First-principles data

Al1 Ir1 Ta3 Zr3 (R3, #146), 1/1 SL | MS2 | density of electronic states g(E) within roughly 0.4 eV on either side of the Fermi level: 0.738 states/eV per atom
Ni3 Sb1 (P63/mmc, #194) | r²SCAN-L | density of electronic states g(E) within roughly 0.4 eV on either side of the Fermi level: 0.808 states/eV per atom
P4 Sc2 Ti3 Zr3 (Pmm2, #25), 1/1 SL | LDA | density of electronic states g(E) within roughly 0.4 eV on either side of the Fermi level: 0.716 states/eV per atom
Ag3 Cu3 In2 (R-3m, #166), 2/2 SL | GGA-PBEsol | density of electronic states g(E) within roughly 0.4 eV on either side of the Fermi level: 0.299 states/eV per atom
Ge2 Ir1 Rh1 (P21/c, #14), 2/2 SL | HSE | density of electronic states g(E) within roughly 0.4 eV on either side of the Fermi level: 0.374 states/eV per atom
Co1 Ni1 Si2 (P21/m, #11), 1/1 SL | HSE | density of electronic states g(E) within roughly 0.4 eV on either side of the Fermi level: 0.182 states/eV per atom
Ge1 Ni1 Zr1 (Pnma, #62) | r²SCAN+rVV10 | density of electronic states g(E) within roughly 0.4 eV on either side of the Fermi level: 0.428 states/eV per atom
Co1 Ge3 La1 (I4mm, #107) | TASK | density of electronic states g(E) within roughly 0.4 eV on either side of the Fermi level: 0.338 states/eV per atom
ordered YCd0.5Zn0.5 (Pmma, #51) | r²SCAN | density of electronic states g(E) within roughly 0.4 eV on either side of the Fermi level: 0.775 states/eV per atom
In3 Ni4 Sn3 (P2/c, #13), 2/2 SL | r²SCAN | density of electronic states g(E) within roughly 0.4 eV on either side of the Fermi level: 0.385 states/eV per atom
1T-TaS2 (P-3m1) | MN15-L | density of electronic states g(E) within roughly 0.4 eV on either side of the Fermi level: 0.450 states/eV per atom
Ag1 Cu1 Fe2 Pd4 (P4/mmm, #123), 1/1 SL | GGA-PBEsol | density of electronic states g(E) within roughly 0.4 eV on either side of the Fermi level: 0.714 states/eV per atom | spin polarisation near the Fermi level: -48.46 % | maximum local spin moment: 2.963 μ_B | spin-orbit-induced magnetic anisotropy energy (positive for an easy axis): -0.005 meV per atom | magneto-crystalline anisotropy energy (MAE) per volume (positive values favour an easy axis): -0.055 MJ/m³ | orbital moment m_orb of the most strongly magnetic element: 0.067 μ_B
In2Se (R-3m) | GGA-PBEsol | density of electronic states g(E) within roughly 0.4 eV on either side of the Fermi level: 0.340 states/eV per atom
C2 Mo1 Ta1 (P-6m2, #187), 1/1 SL | HSE | density of electronic states g(E) within roughly 0.4 eV on either side of the Fermi level: 0.400 states/eV per atom
C2 Ga1 Hf4 In1 (R-3m, #166), 2/2 SL | GGA-PBEsol | density of electronic states g(E) within roughly 0.4 eV on either side of the Fermi level: 0.301 states/eV per atom
Co1 Ga1 Mo1 Rh1 (P4/nmm, #129), 1/1 SL | GGA-PBEsol | density of electronic states g(E) within roughly 0.4 eV on either side of the Fermi level: 0.801 states/eV per atom | spin polarisation near the Fermi level: 15.87 % | maximum local spin moment: 0.784 μ_B